Calculated properties

1. Ag2ZnSiS2Se2 (No. 42): DFT (PBEsol) lowest optical phonon at the zone centre (negative if imaginary) 40.69 cm⁻¹
2. ordered ZnS0.5Se0.5 (No. 122): DFT (r2SCAN) lowest optical phonon at the zone centre (negative if imaginary) 79.74 cm⁻¹, mean lattice thermal conductivity at 300 K 17.94 W/(m K), lattice thermal conductivity across the c axis at 300 K 17.48 W/(m K), lattice thermal conductivity along the c axis at 300 K 18.86 W/(m K), mean lattice thermal conductivity at 300 K with a single isotope of each element 18.94 W/(m K)
3. WCo2Ni (P4/mmm): PET-OMat-S (machine-learned potential) lowest optical phonon at the zone centre (negative if imaginary) 120.6 cm⁻¹
4. CuNiO2 (No. 12), biaxially strained by +1% in the (001) plane: DFT (r2SCAN) (remark: doubtful) lowest optical phonon at the zone centre (negative if imaginary) 147.7 cm⁻¹